Calculated properties

Q: What does r2SCAN ΔSCF on r2SCAN+rVV10 geometries give for a Hf atom (in C6H18HfN3; bonded to 3 N, and to 2 O of the surface) of the adsorbed product of the step O-H* + HfCp(NMe2)3 → O-Hf(NMe2)3* + CpH on hydroxylated monoclinic HfO2(-111), with 2.3 terminal OH and 2.3 bridging OH per nm² (coverage 0.76 per nm²) (remark: its lab check passed, but had no case like this; the product may have lower forms; less sure for a transition metal in a compound)?
A: The ΔBE(Hf 4f7/2) vs. the substrate peak is -0.72 eV, the initial-state component of the Hf 4f7/2 binding energy shift with respect to the substrate line is -0.74 eV and the Hf 4f7/2 final-state shift vs. the substrate line is 0.02 eV.